Calculated properties

Calculations on S impurity at an interstitial site in the Σ75 asymmetric GB of fcc Cu, θ = 52.2°, (3 -4 0)/(2 -11 10) (site no. 21 of 62 in order of increasing energy from a machine-learning potential, 1.04 solutes per nm²) with r²SCAN (remark: not checked against measurements; the solute changed the boundary's structure) yield a segregation energy relative to the most stable bulk Cu site (negative = bound) of -0.55 eV.